First-principles data

formula; space group; system; functional; result
Ca2LaTaO6; R-3; -; r²SCAN; "distance between the nearest tantalum and oxygen atoms 2.00 Å; distance between the nearest calcium and oxygen atoms 2.32 Å; distance between the nearest lanthanum and oxygen atoms 2.41 Å"
Cu5Zn2Ge; I4/mmm; -; r²SCAN; "single-crystal elastic constant C11 192 GPa; single-crystal elastic constant C12 84.0 GPa; single-crystal elastic constant C13 137 GPa; single-crystal elastic constant C33 151 GPa; single-crystal elastic constant C44 84.2 GPa; single-crystal elastic constant C66 53.3 GPa"
Ta4Fe5Zn; P4/mmm; -; r²SCAN; "single-crystal elastic constant C11 311 GPa; single-crystal elastic constant C12 132 GPa; single-crystal elastic constant C13 130 GPa; single-crystal elastic constant C33 313 GPa; single-crystal elastic constant C44 77.4 GPa; single-crystal elastic constant C66 92.4 GPa"
PuRuGaH2; Cmcm; -; r²SCAN; V/N 12 Å³/atom
Ba2Sr3Si7; P-62m; -; r²SCAN; interband ε2 averaged over 800–2500 nm 14
LuCuS2; P3m1; -; r2SCAN shifted to the HSE06 gap; "RI (long-wavelength limit) 2.66; optical dielectric constant 7.07; refractive index at a wavelength of 589 nm 2.87; Δn(λ → ∞) 0.003; birefringence (λ = 589 nm) 0.001; direct optical absorption onset E_onset at 1 μm⁻¹ 3.16 eV"
K3Ba2NpO6; C2/m; Np-237 Moessbauer spectrometry; r²SCAN; isomeric shift of Np referred to NpAl2 -35 mm/s
C16H24N6O6S2; P-1; -; HSE; calculated E_gap 5.0 eV
K2Co(SeO3)2; C2/m; -; r2SCAN+U; TCW -31 K
Cu2RuO5; C2/m; -; r2SCAN+U; E_form -0.8 eV/atom
Ni2As; P4/nmm; -; r²SCAN; "interband contribution to ε2 at 3 eV 11; interband contribution to ε2 at 5 eV 8.8"
GdRu2Al10; Cmcm; -; r²SCAN; "Bader volume averaged over Gd sites 17.8 Å³; Bader volume averaged over Ru sites 37.2 Å³; Bader volume averaged over Al sites 11.8 Å³"